Simulation summary

Cd8SeTe7 in R3m, Te-site Cl (site 5 of 7), doped with 14.3% chlorine by PBEsol → computed HOMO-LUMO energy gap ΔEHL 0.000 eV